First-principles data

crystal & space group & theory & remark & ΔH$_{mix}$ relative to ZnS (P63mc) and ZnSe (P63mc) [meV per atom] \\
\hline
Zn$_{3}$Se$_{2}$S & Cmc2$_{1}$, no. 36 & hybrid DFT (HSE06) & doubtful: it includes the strain energy of another functional's geometry & 4.024 \\